Simulation summary

FePd<sub>6</sub>Pt (P4/mmm)
functional: DFT-PBEsol
density: 12.85 g/cm³
mean distance to the nearest neighbour: 2.696 Å
lattice constant a: 3.860 Å
lattice constant c: 7.715 Å
mean distance from the Pd site to its 12 nearest neighbours: 2.729 Å